{"compound": "polar orthorhombic (Pca21) HfO₂ with Ca on 6.25% of the cation sites and compensating vacancies on 3.12% of the O sites", "system": "clamped to the polar phase's (001) plane at +2% biaxial strain, in its own lowest orientation, one quasi-random Hf30Ca2O62 cell", "method": "r²SCAN", "remark": "not checked against measurements", "shortest edge length of the pseudo-cubic unit cell [angstrom]": 4.989, "intermediate-length cell edge in the pseudocubic setting [angstrom]": 5.135, "largest pseudocubic lattice parameter [angstrom]": 5.362}
{"compound": "Y-substituted Pbca HfO₂ (antipolar orthorhombic), Y/(all cations) = 6.25%, compensating O vacancy site fraction = 1.56%", "system": "clamped to the polar phase's (111) plane at +2% biaxial strain, in its own lowest orientation, one quasi-random Hf30Y2O63 cell", "method": "PBEsol", "remark": "not checked against measurements", "shortest edge length of the pseudo-cubic unit cell [angstrom]": 5.086, "intermediate-length cell edge in the pseudocubic setting [angstrom]": 5.104, "largest pseudocubic lattice parameter [angstrom]": 5.261}
{"compound": "monoclinic (P21/c) HfO2 with Ho on 12.5% of the cation sites and compensating vacancies on 3.12% of the O sites", "system": "stress-free, one quasi-random Hf28Ho4O62 cell", "method": "r2SCAN+rVV10", "remark": "not checked against measurements", "shortest edge length of the pseudo-cubic unit cell [angstrom]": 5.140, "intermediate-length cell edge in the pseudocubic setting [angstrom]": 5.198, "largest pseudocubic lattice parameter [angstrom]": 5.297}
{"compound": "(Ba, Ta) co-doped monoclinic HfO₂ (P21/c) with 6.25% Ba and 12.5% Ta on the cation sites", "system": "stress-free, one quasi-random Hf26Ta4Ba2O64 cell", "method": "LDA", "remark": "not checked against measurements", "shortest edge length of the pseudo-cubic unit cell [angstrom]": 5.100, "intermediate-length cell edge in the pseudocubic setting [angstrom]": 5.162, "largest pseudocubic lattice parameter [angstrom]": 5.231}
{"compound": "antipolar orthorhombic (Pbca) HfO2 with In on 6.25% of the cation sites and compensating vacancies on 1.56% of the O sites", "system": "clamped to the polar phase's (111) plane at -2% biaxial strain, in its own lowest orientation, one quasi-random Hf30In2O63 cell", "method": "PBEsol", "remark": "not checked against measurements", "shortest edge length of the pseudo-cubic unit cell [angstrom]": 4.970, "intermediate-length cell edge in the pseudocubic setting [angstrom]": 5.012, "largest pseudocubic lattice parameter [angstrom]": 5.189}
{"compound": "monoclinic (P21/c) Hf0.75Zr0.25O2 with Si on 3.12% of the cation sites", "system": "stress-free, one quasi-random Hf23Zr8SiO64 cell", "method": "PBEsol", "remark": "not checked against measurements", "shortest edge length of the pseudo-cubic unit cell [angstrom]": 5.093, "intermediate-length cell edge in the pseudocubic setting [angstrom]": 5.156, "largest pseudocubic lattice parameter [angstrom]": 5.295}
{"compound": "non-polar orthorhombic (Pbcn) HfO2 with La on 12.5% of the cation sites and compensating vacancies on 3.12% of the O sites, with the dopants filling adjacent cation planes in turn, normal to the polar phase's b axis", "system": "stress-free, Hf28La4O62 cell", "method": "r²SCAN", "remark": "not checked against measurements", "shortest edge length of the pseudo-cubic unit cell [angstrom]": 5.068, "intermediate-length cell edge in the pseudocubic setting [angstrom]": 5.205, "largest pseudocubic lattice parameter [angstrom]": 5.638}
{"compound": "tetragonal Hf₀.₅Zr₀.₅O₂:Sr,Nb (P42/nmc, 6.25% Sr and 12.5% Nb relative to all cations)", "system": "stress-free, one quasi-random Hf13Zr13Nb4Sr2O64 cell", "method": "PBEsol", "remark": "not checked against measurements; the tetragonal cell is distorted, and is tetragonal only on average", "shortest edge length of the pseudo-cubic unit cell [angstrom]": 5.079, "intermediate-length cell edge in the pseudocubic setting [angstrom]": 5.100, "largest pseudocubic lattice parameter [angstrom]": 5.290}
{"compound": "polar orthorhombic (Pca21) ZrO₂ with Lu on 6.25% of the cation sites and compensating vacancies on 1.56% of the O sites", "system": "clamped to the polar phase's (111) plane at +2% biaxial strain, in its own lowest orientation, one quasi-random Zr30Lu2O63 cell", "method": "r2SCAN+rVV10", "remark": "not checked against measurements", "shortest edge length of the pseudo-cubic unit cell [angstrom]": 5.112, "intermediate-length cell edge in the pseudocubic setting [angstrom]": 5.140, "largest pseudocubic lattice parameter [angstrom]": 5.314}
{"compound": "monoclinic (P21/c) ZrO2 with Tb on 18.8% of the cation sites and compensating vacancies on 4.69% of the O sites", "system": "stress-free, one quasi-random Zr26Tb6O61 cell", "method": "r²SCAN", "remark": "not checked against measurements", "shortest edge length of the pseudo-cubic unit cell [angstrom]": 5.228, "intermediate-length cell edge in the pseudocubic setting [angstrom]": 5.254, "largest pseudocubic lattice parameter [angstrom]": 5.370}
{"compound": "monoclinic (P21/c) Hf0.25Zr0.75O2 with Mg on 6.25% of the cation sites and compensating vacancies on 3.12% of the O sites", "system": "stress-free, one quasi-random Zr23Hf7Mg2O62 cell", "method": "PBEsol", "remark": "not checked against measurements", "shortest edge length of the pseudo-cubic unit cell [angstrom]": 5.128, "intermediate-length cell edge in the pseudocubic setting [angstrom]": 5.170, "largest pseudocubic lattice parameter [angstrom]": 5.291}
{"compound": "P21/c Hf₀.₂₅Zr₀.₇₅O₂ with 3.12% of the cations replaced by Ba, charge-balanced by O vacancies at 1.56% site concentration", "system": "stress-free, one quasi-random Zr24Hf7BaO63 cell", "method": "r²SCAN", "remark": "not checked against measurements", "shortest edge length of the pseudo-cubic unit cell [angstrom]": 5.143, "intermediate-length cell edge in the pseudocubic setting [angstrom]": 5.247, "largest pseudocubic lattice parameter [angstrom]": 5.324}
{"compound": "polar orthorhombic (Pca21) ZrO₂", "system": "clamped to the polar phase's (011) plane at +3% biaxial strain, in its own lowest orientation", "method": "r²SCAN", "remark": "not checked against measurements", "shortest edge length of the pseudo-cubic unit cell [angstrom]": 5.088, "intermediate-length cell edge in the pseudocubic setting [angstrom]": 5.131, "largest pseudocubic lattice parameter [angstrom]": 5.445}
{"compound": "Ca-substituted Pbca Hf₀.₂₅Zr₀.₇₅O₂ (antipolar orthorhombic), Ca/(all cations) = 3.12%, compensating O vacancy site fraction = 1.56%", "system": "stress-free, one quasi-random Zr24Hf7CaO63 cell", "method": "LDA", "remark": "not checked against measurements", "shortest edge length of the pseudo-cubic unit cell [angstrom]": 4.982, "intermediate-length cell edge in the pseudocubic setting [angstrom]": 5.045, "largest pseudocubic lattice parameter [angstrom]": 5.206}
{"compound": "polar orthorhombic (Pca21) HfO₂ with La on 6.25% of the cation sites and compensating vacancies on 1.56% of the O sites", "system": "clamped to the polar phase's (111) plane at 0% biaxial strain, in its own lowest orientation, one quasi-random Hf30La2O63 cell", "method": "PBEsol", "remark": "not checked against measurements", "shortest edge length of the pseudo-cubic unit cell [angstrom]": 5.045, "intermediate-length cell edge in the pseudocubic setting [angstrom]": 5.093, "largest pseudocubic lattice parameter [angstrom]": 5.255}
{"compound": "Sc/Mo co-doped orthorhombic Pbcn HfO₂ with 6.25% Sc and 3.12% Mo on the cation sites", "system": "stress-free, one quasi-random Hf29Sc2MoO64 cell", "method": "PBEsol", "remark": "not checked against measurements", "shortest edge length of the pseudo-cubic unit cell [angstrom]": 4.893, "intermediate-length cell edge in the pseudocubic setting [angstrom]": 5.193, "largest pseudocubic lattice parameter [angstrom]": 5.714}
{"compound": "Ga,P co-doped antipolar orthorhombic Pbca Hf₀.₅Zr₀.₅O₂ with 3.12% Ga and 3.12% P on the cation sites", "system": "stress-free, one quasi-random Hf15Zr15GaPO64 cell", "method": "PBEsol", "remark": "not checked against measurements", "shortest edge length of the pseudo-cubic unit cell [angstrom]": 5.006, "intermediate-length cell edge in the pseudocubic setting [angstrom]": 5.067, "largest pseudocubic lattice parameter [angstrom]": 5.232}
{"compound": "tetragonal Hf₀.₅Zr₀.₅O₂:Al,V (P42/nmc, 9.38% Al and 9.38% V relative to all cations)", "system": "stress-free, one quasi-random Hf13Zr13Al3V3O64 cell", "method": "r2SCAN+rVV10", "remark": "not checked against measurements; the tetragonal cell is distorted, and is tetragonal only on average", "shortest edge length of the pseudo-cubic unit cell [angstrom]": 5.014, "intermediate-length cell edge in the pseudocubic setting [angstrom]": 5.031, "largest pseudocubic lattice parameter [angstrom]": 5.250}
{"compound": "polar orthorhombic (Pca21) ZrO₂ with Ga on 6.25% of the cation sites and compensating vacancies on 1.56% of the O sites", "system": "clamped to the polar phase's (111) plane at -1% biaxial strain, in its own lowest orientation, one quasi-random Zr30Ga2O63 cell", "method": "LDA", "remark": "not checked against measurements; the best-oriented polar phase is strongly distorted", "shortest edge length of the pseudo-cubic unit cell [angstrom]": 5.004, "intermediate-length cell edge in the pseudocubic setting [angstrom]": 5.023, "largest pseudocubic lattice parameter [angstrom]": 5.184}
{"compound": "Sc,Mo co-doped antipolar orthorhombic Pbca HfO₂ with 12.5% Sc and 6.25% Mo on the cation sites", "system": "stress-free, one quasi-random Hf26Sc4Mo2O64 cell", "method": "r2SCAN+rVV10", "remark": "not checked against measurements", "shortest edge length of the pseudo-cubic unit cell [angstrom]": 4.979, "intermediate-length cell edge in the pseudocubic setting [angstrom]": 5.036, "largest pseudocubic lattice parameter [angstrom]": 5.208}
{"compound": "antipolar orthorhombic (Pbca) Hf0.5Zr0.5O2 with N on 3.12% of the anion sites and compensating vacancies on 1.56% of the O sites", "system": "clamped to the polar phase's (111) plane at -2% biaxial strain, in its own lowest orientation, one quasi-random Hf16Zr16O61N2 cell", "method": "LDA", "remark": "not checked against measurements", "shortest edge length of the pseudo-cubic unit cell [angstrom]": 4.958, "intermediate-length cell edge in the pseudocubic setting [angstrom]": 4.999, "largest pseudocubic lattice parameter [angstrom]": 5.151}
{"compound": "La,Mo co-doped antipolar orthorhombic Pbca Hf₀.₅Zr₀.₅O₂ with 12.5% La and 6.25% Mo on the cation sites", "system": "stress-free, one quasi-random Hf13Zr13La4Mo2O64 cell", "method": "LDA", "remark": "not checked against measurements", "shortest edge length of the pseudo-cubic unit cell [angstrom]": 5.051, "intermediate-length cell edge in the pseudocubic setting [angstrom]": 5.088, "largest pseudocubic lattice parameter [angstrom]": 5.247}
{"compound": "Ho-substituted Pbca HfO₂ (antipolar orthorhombic), Ho/(all cations) = 18.8%, compensating O vacancy site fraction = 4.69%", "system": "stress-free, one quasi-random Hf26Ho6O61 cell", "method": "r2SCAN+rVV10", "remark": "not checked against measurements; a more distorted form of the stress-free antipolar phase is lower", "shortest edge length of the pseudo-cubic unit cell [angstrom]": 5.070, "intermediate-length cell edge in the pseudocubic setting [angstrom]": 5.120, "largest pseudocubic lattice parameter [angstrom]": 5.242}
{"compound": "non-polar orthorhombic (Pbcn) HfO2 with Be on 3.12% of the cation sites and compensating vacancies on 1.56% of the O sites", "system": "clamped to the polar phase's (001) plane at 0% biaxial strain, in its own lowest orientation, one quasi-random Hf31BeO63 cell", "method": "r2SCAN+rVV10", "remark": "not checked against measurements", "shortest edge length of the pseudo-cubic unit cell [angstrom]": 5.032, "intermediate-length cell edge in the pseudocubic setting [angstrom]": 5.232, "largest pseudocubic lattice parameter [angstrom]": 5.577}